Calculations on an ordered substitutional alloy with Nb occupying 1/16 of the W sites in wolfram (Im-3m) (W15Nb (Pm-3m), neutral cell, [100] uniaxial tension with lateral and shear stresses relaxed) with RPBE yield a tensile stress (true) at 1% extension of 3.82 GPa, a tensile stress (true) at 2.5% extension of 9.13 GPa, a tensile stress (true) at 5% extension of 16.4 GPa, a tensile stress (true) at 7.5% extension of 22.1 GPa, a tensile stress (true) at 10% extension of 25.7 GPa and a tensile stress (true) at 12.5% extension of 27.1 GPa.
With r2SCAN meta-GGA, we obtain for ruthenium monosilicide (Pm-3m) (under uniaxial tension along [221], all other stress components relaxed) (remark: past the first instability in r2SCAN) a tensile stress (true) at 22.5% extension of 22.7 GPa, a tensile stress (true) at 25% extension of 22.6 GPa, a tensile stress (true) at 27.5% extension of 22.3 GPa and a tensile stress (true) at 30% extension of 21.9 GPa.
With RPBE, we obtain for table salt (Fm-3m) (under uniaxial tension along [100], all other stress components relaxed) a tensile stress (true) at 9.4% extension of 1.50 GPa and a tensile stress (true) at 10% extension of 1.53 GPa.
With DFT (PBEsol), we obtain for an ordered alloy with Ga on 1 of 16 Cu sites in Cu (Fm-3m) (neutral Cu15Ga cell of symmetry Im-3m, in tension along [110], other stresses relaxed) a tensile stress (true) at 1% extension of 1.39 GPa, a tensile stress (true) at 2.5% extension of 3.11 GPa, a tensile stress (true) at 5% extension of 4.79 GPa, a tensile stress (true) at 6.2% extension of 5.05 GPa, a tensile stress (true) at 7.5% extension of 5.17 GPa and a tensile stress (true) at 8.1% extension of 5.10 GPa.